Calculated properties

When monoclinic Na4AlZrSi2O12P (space group Cc) is calculated with DFT (r2SCAN), the net magnetic moment μ is 0.00 μ_B/atom.

When orthorhombic ordered In0.5Ga0.5O (space group Pbca) is calculated with DFT (r2SCAN), the net magnetic moment μ is 0.00 μ_B/atom.

We ran r2SCAN+rVV10 on tetragonal CdNi2La2 (space group P4/mbm) and found that its net magnetic moment μ is 0.00 μ_B/atom.

We ran DFT (r2SCAN) on tetragonal Nb3Te (space group P4/nmm) and found that its net magnetic moment μ is 0.00 μ_B/atom.

We ran DFT (r2SCAN) on orthorhombic Yb2CaO4 (space group Pnma) (remark: the magnetic order is undecided) and found that its net magnetic moment μ is 0.29 μ_B/atom.

Experiment gives Gd (P63/mmc) a saturation moment per atom of 7.63 μB (0 K). We ran DFT (r2SCAN) on rhombohedral Gd (space group R-3m) and found that its net magnetic moment μ is 0.00 μ_B/atom.

When monoclinic Y4N3 (space group C2/m) is calculated with DFT (r2SCAN), the net magnetic moment μ is 0.00 μ_B/atom.

We ran DFT (r2SCAN) on Tm2Ti2O7 (space group Fd-3m) (remark: 4f moments left out) and found that its net magnetic moment μ is 0.00 μ_B/atom.

When Cr3Ni12Zn (space group P4/mmm) is calculated with DFT (r2SCAN), the net magnetic moment μ is 0.11 μ_B/atom.

We ran DFT (r2SCAN) on monoclinic Ga3PdLa2 (space group Cm) and found that its net magnetic moment μ is 0.00 μ_B/atom.

We ran DFT-PBEsol on cubic CuPd7 (space group Fm-3m) and found that its net magnetic moment μ is 0.00 μ_B/atom.

When Cs2Ga2Sb2O7 (space group P-3m1) is calculated with DFT (r2SCAN), the net magnetic moment μ is 0.00 μ_B/atom.

When In3VO6 (space group Ia-3) is calculated with hybrid DFT (HSE06), the net magnetic moment μ is 0.00 μ_B/atom.

When SrCuSb (space group P63/mmc) is calculated with DFT (r2SCAN), the net magnetic moment μ is 0.00 μ_B/atom.

When orthorhombic CaN6 (space group Fddd) is calculated with hybrid DFT (HSE06), the net magnetic moment μ is 0.00 μ_B/atom.

We ran DFT (r2SCAN) on tetragonal InAg6Mg2 (space group P42/mnm) and found that its net magnetic moment μ is 0.00 μ_B/atom.

When rhombohedral Sn2SrAs2 (space group R-3m) is calculated with r2SCAN+rVV10, the net magnetic moment μ is 0.00 μ_B/atom.

We ran r2SCAN+rVV10 on Pb3Bi2Po2S4 (space group R-3m) and found that its net magnetic moment μ is 0.00 μ_B/atom.

We ran DFT (r2SCAN) on orthorhombic CrDyO3 (space group Pnma) (remark: 4f moments left out) and found that its net magnetic moment μ is 0.00 μ_B/atom.

We ran DFT (r2SCAN) on orthorhombic CuSc (space group Pnma) and found that its net magnetic moment μ is 0.00 μ_B/atom.

We ran DFT (r2SCAN) on cubic RhMg2Ge (space group F-43m) and found that its net magnetic moment μ is 0.00 μ_B/atom.

When tetragonal GaTlTe2 (space group I4/mcm) is calculated with r2SCANh, the net magnetic moment μ is 0.00 μ_B/atom.

We ran DFT (r2SCAN) on monoclinic Ti5YN4 (space group C2/m) and found that its net magnetic moment μ is 0.00 μ_B/atom.

We ran r2SCANh on trigonal Zn4CdMg7O12 (space group P3m1) and found that its net magnetic moment μ is 0.00 μ_B/atom.

We ran DFT (r2SCAN) on tetragonal UK2O4 (space group I4/mmm) and found that its net magnetic moment μ is 0.00 μ_B/atom.

We ran r2SCAN+rVV10 on monoclinic Zn2CdTe3 (space group Cc) and found that its net magnetic moment μ is 0.00 μ_B/atom.

When triclinic Nb7TiZr8C16 (space group P-1) is calculated with DFT (r2SCAN), the net magnetic moment μ is 0.00 μ_B/atom.

When Au8Sn3 (space group C2/m) is calculated with r2SCAN+rVV10, the net magnetic moment μ is 0.00 μ_B/atom.

We ran DFT-PBEsol on Mg2Al7 (space group P-31m) and found that its net magnetic moment μ is 0.00 μ_B/atom.

When orthorhombic AuSc2 (space group Pnma) is calculated with DFT (r2SCAN), the net magnetic moment μ is 0.00 μ_B/atom.

When spinel Cu2GeO4 (space group I41/amd) is calculated with DFT (r2SCAN), the net magnetic moment μ is 0.00 μ_B/atom.

When cubic Mg15CaC8 (space group F-43m) is calculated with r2SCANh, the net magnetic moment μ is 0.00 μ_B/atom.